Calculated properties

crystal & case & theory & kinetic energy of the NH along the normal (at 150.34 fs) [eV] & kinetic energy of the NH along the normal (at 190.84 fs) [eV] & kinetic energy of the NH along the normal (at 222.34 fs) [eV] \\
\hline
β-Si3N4(0001) with 6.0 Cl and 6.0 NH per nm² & recoil ejection of NH from the surface, 11.86 eV of recoil energy imparted along the outward normal to the entire NH moiety, attached via 2 N–Si bonds with its N lying 1.88 Å beneath the topmost atom, 1.50 nm² simulation cell, 0 K, single run & r2SCAN molecular dynamics & 0.08 & 0.16 & 0.22 \\